PBEsol run on Ga2S2Te (space group I41md, #109), -3.6% biaxial strain in the (001) plane finished: length of lattice vector a = 6.823 Å, lattice parameter c = 10.36 Å, ρ_calc = 4.563 g/cm³, mean distance to the closest neighbouring atom = 2.354 Å, distance from gallium to the closest atom in its first coordination shell = 2.307 Å, longest Ga bond length in the first coordination shell = 2.542 Å
PBEsol run on Mn2Fe2N (space group Cmmm, #65) finished: length of lattice vector a = 5.673 Å, lattice parameter b = 6.452 Å, lattice parameter c = 2.754 Å, ρ_calc = 7.762 g/cm³, mean distance to the closest neighbouring atom = 1.873 Å, distance from manganese to the closest atom in its first coordination shell = 1.941 Å
PBE run on BaSrFe4Se6 (space group Amm2), spins alternating (001) planes finished: length of lattice vector a = 5.336 Å, lattice parameter b = 9.003 Å, lattice parameter c = 12.27 Å, ρ_calc = 5.196 g/cm³, mean distance to the closest neighbouring atom = 2.577 Å
rev-vdW-DF2 run on SrSnS3 (space group R3m, #160), at 3 GPa finished: length of lattice vector a = 3.991 Å, lattice parameter c = 24.94 Å, ρ_calc = 4.380 g/cm³, mean distance to the closest neighbouring atom = 2.728 Å, distance from strontium to the closest atom in its first coordination shell = 2.793 Å, longest Sr bond length in the first coordination shell = 3.034 Å